Computed values

Formula; Space group; Functional; Result
ordered InSbTe1.5Se1.5; Pm; HSE06+D3(BJ); conduction-band effective mass 0.17 m0
ZnAsS; Pmn21; PBEsol; V/N 18.3 Å³/atom